First-principles data

rev-vdW-DF2 predicts that the CH3OH* → CH3* + OH* elementary step on rhodium (111) with 1.3 acac ligands per square nanometre (1.57 nm² cell, acac: acetylacetonate) has a length of the breaking C-O bond in the transition state of 1.92 angstrom, an imaginary frequency of the transition state (magnitude, rigid slab) of 596 cm^-1, a q_ads(TS), net Bader charge of -0.10 e and a ΔE_ZPE‡ for the forward reaction of -0.13 eV. rev-vdW-DF2 predicts that bond scission in HCOOH* to give HCO* and OH* on Ir(111) with a pre-existing CO adlayer of density 3.9 nm⁻² (1.03 nm² surface supercell) has a length of the breaking C-O bond in the transition state of 1.96 angstrom, an imaginary frequency of the transition state (magnitude, rigid slab) of 237 cm^-1, a q_ads(TS), net Bader charge of -0.57 e and a ΔE_ZPE‡ for the forward reaction of -0.05 eV.